First-principles data

an isolated system of one neutral osmium atom and one neutral mercury atom (lowest-energy electronic solution found, vs. two non-interacting atoms) was studied in scalar-relativistic CCSD(T) (remark: not checked against measurements; lacks spin-orbit coupling, which matters here), where its interatomic potential at 2.2 Å equals 1.920 eV.
Within scalar-relativistic MP2, an isolated system of one neutral osmium atom and one neutral thallium atom (lowest-energy electronic solution found, vs. two non-interacting atoms) (remark: not checked against measurements) is found to have an interatomic potential at 0.45 Å of 8067.4 eV, an interatomic potential at 1 Å of 353.6 eV and an interatomic potential at 1.1 Å of 225.8 eV.